Cd2MgZn3O6 [P1]
functional: MACE-MPA-0 (machine-learned potential)
V/N: 13.7 Å³/atom

InB3P4 [P-4m2]
functional: TASK
calculated E_g (direct): 0.302 eV

LiFeSeS [I212121]
functional: DFT (PBEsol)
remark: not the ground state; doubtful
formation energy from the elements: -0.54 eV per atom

BaCaAg2Zn2 intermetallic [#164]
functional: r²SCAN+SOC
V/N: 25.5 Å³/atom

Mg2PtPd [P4/mmm]
functional: optB88-vdW
calculated energy gap: 0.00 eV

LiVO3 (lithium metavanadate) [#8]
functional: DFT (r2SCAN)
remark: without LO-TO splitting
maximum zone-center phonon frequency (no LO-TO splitting): 1019 cm-1

SbPO4 (antimony(III) phosphate) [#63]
functional: DFT (PBEsol)
V/N: 13.5 Å³/atom

SeTe5Zn6 [#146]
functional: vdW-DF3-opt2
V/N: 27.3 Å³/atom

BaP2S8Ti [#147], (0001) in-plane biaxial strain of +3%
functional: DD-RSH-CAM
calculated E_g (direct): 1.937 eV

Mg2PdNi intermetallic [#123]
functional: DFT (r2SCAN)
lattice constant a: 4.219 Å
cell length c: 3.314 Å
density: 6.017 g/cm3
mean nearest-neighbour (NN) spacing: 2.682 Å

WCuAl4 intermetallic [#123]
functional: MACE-MPA-0 (machine-learned potential)
formation energy from the elements: 0.11 eV per atom

Hf2TiZr6Ag3 intermetallic [#65], (001) in-plane biaxial strain of +3%
functional: hybrid DFT (HSE06)
calculated energy gap: 0.00 eV